Simulation summary

| Crystal | Space group | System | Functional | Remark | Conduction-band effective mass [m0] |
|---|---|---|---|---|---|
| La2ReO5 | P4/n | - | GGA-PBEsol | - | 1.03 |
| InAl2P2As | Imm2 | - | GGA-PBE | - | 0.35 |
| SnGeO4 | Pmn21 | uniaxially strained by +4.5% along [100] | DFT-LDA | - | 0.16 |
| GeSi2O6 | C222 | - | GGA-PBEsol | - | 0.58 |
| Sr2AlNbO6 | P4/mmm | -2% biaxial strain in the (100) plane | rSCAN | doubtful | 0.42 |
| Hf3SnO8 | Amm2 | - | r²SCAN | - | 0.55 |
| Li2TaNbO6 | R-3 | +2% uniaxial strain along [1-100], other dimensions held | GGA-PBEsol | doubtful | 0.60 |
| SnSi7C8 | R3m | - | GGA-PBE | - | 0.44 |